PET-OMat-S (machine-learned potential) gives a (100)-oriented surface of orthorhombic La$_3$Ni$_2$Ge$_2$ in Immm (film 4.3 angstroms in thickness) a surface energy of 0.94 J/m2.